First-principles data

At the r²SCAN level, Hf2ZrN (space group Cmmm) shows an RMS atomic displacement (N, a axis, 298 K) of 0.073 Å, an RMS atomic displacement (N, b axis, 298 K) of 0.068 Å and an rms displacement of N along c at 298 K of 0.066 Å.
According to r²SCAN, Cu2InAlS4 (space group I-42m) has an rms displacement of S along c at 298 K of 0.091 Å and a u_rms of S perpendicular to c at 298 K of 0.095 Å.
According to r²SCAN, CdZn3O4 (space group Pmn21) has an RMS atomic displacement (Cd, a axis, 298 K) of 0.097 Å, an RMS atomic displacement (Cd, b axis, 298 K) of 0.099 Å, an rms displacement of Cd along c at 298 K of 0.109 Å, an RMS atomic displacement (Zn, a axis, 298 K) of 0.090 Å, an RMS atomic displacement (Zn, b axis, 298 K) of 0.091 Å and an rms displacement of Zn along c at 298 K of 0.095 Å.
According to r2SCAN+rVV10, CdIn2GeAs4 (space group I-42m) has an rms displacement of Cd along c at 298 K of 0.132 Å, a u_rms of Cd perpendicular to c at 298 K of 0.125 Å, an rms displacement of In along c at 298 K of 0.111 Å, a u_rms of In perpendicular to c at 298 K of 0.111 Å, an rms displacement of Ge along c at 298 K of 0.093 Å and a u_rms of Ge perpendicular to c at 298 K of 0.097 Å.
At the r²SCAN level, SrGe2B2O8 (space group Pnma) shows an RMS atomic displacement (B, a axis, 298 K) of 0.074 Å, an RMS atomic displacement (B, b axis, 298 K) of 0.073 Å, an rms displacement of B along c at 298 K of 0.073 Å, an RMS atomic displacement (O, a axis, 298 K) of 0.093 Å, an RMS atomic displacement (O, b axis, 298 K) of 0.089 Å and an rms displacement of O along c at 298 K of 0.094 Å.
According to r2SCAN+rVV10, Ba3Ge2N2 (space group P2_1/m) has an RMS atomic displacement (N, a axis, 298 K) of 0.117 Å, an RMS atomic displacement (N, b axis, 298 K) of 0.119 Å and an rms displacement of N along c at 298 K of 0.095 Å.
At the r²SCAN level, Cs2Li14Pb3O14 (space group Immm) shows an RMS atomic displacement (Cs, a axis, 298 K) of 0.101 Å, an RMS atomic displacement (Cs, b axis, 298 K) of 0.131 Å, an rms displacement of Cs along c at 298 K of 0.106 Å, an RMS atomic displacement (Li, a axis, 298 K) of 0.101 Å, an RMS atomic displacement (Li, b axis, 298 K) of 0.116 Å and an rms displacement of Li along c at 298 K of 0.111 Å.
At the r2SCAN+rVV10 level, CsHoZnSe3 (space group Cmcm) shows an RMS atomic displacement (Zn, a axis, 298 K) of 0.112 Å, an RMS atomic displacement (Zn, b axis, 298 K) of 0.130 Å, an rms displacement of Zn along c at 298 K of 0.100 Å, an RMS atomic displacement (Se, a axis, 298 K) of 0.098 Å, an RMS atomic displacement (Se, b axis, 298 K) of 0.109 Å and an rms displacement of Se along c at 298 K of 0.099 Å.
According to r2SCAN+rVV10, ordered BaTe0.2Se0.8 (space group Immm) has an RMS atomic displacement (Ba, a axis, 298 K) of 0.104 Å, an RMS atomic displacement (Ba, b axis, 298 K) of 0.108 Å, an rms displacement of Ba along c at 298 K of 0.105 Å, an RMS atomic displacement (Te, a axis, 298 K) of 0.110 Å, an RMS atomic displacement (Te, b axis, 298 K) of 0.099 Å and an rms displacement of Te along c at 298 K of 0.107 Å.
According to r²SCAN, K3Sc3SnS8 (space group R-3m) has an rms displacement of K along c at 298 K of 0.113 Å, a u_rms of K perpendicular to c at 298 K of 0.138 Å, an rms displacement of Sc along c at 298 K of 0.104 Å, a u_rms of Sc perpendicular to c at 298 K of 0.087 Å, an rms displacement of Sn along c at 298 K of 0.105 Å and a u_rms of Sn perpendicular to c at 298 K of 0.086 Å.
At the r²SCAN level, Er3Cu4Si4 (space group Immm) shows an RMS atomic displacement (Si, a axis, 298 K) of 0.068 Å, an RMS atomic displacement (Si, b axis, 298 K) of 0.080 Å and an rms displacement of Si along c at 298 K of 0.071 Å.
According to r2SCAN+U, Fe2Ge3O8 (space group C2/m) has an RMS atomic displacement (O, a axis, 298 K) of 0.075 Å, an RMS atomic displacement (O, b axis, 298 K) of 0.068 Å and an rms displacement of O along c at 298 K of 0.069 Å.